Simulation summary

Within DFT (r2SCAN), Ru substituting for Al at the coincidence interface of Al3Sc(111) with Ti(0001) (one solute atom per 0.87 nm², matched at 1:4 surface cells, rotated by 0°, Ti strained by -1.6% and -1.6%) (remark: not checked against measurements; an idealized interface, with no sites tried inside the Ti) is found to have an impurity segregation energy at the most favourable site with respect to a substitutional lattice site in bulk Al3Sc (negative = exothermic) of 0.20 eV.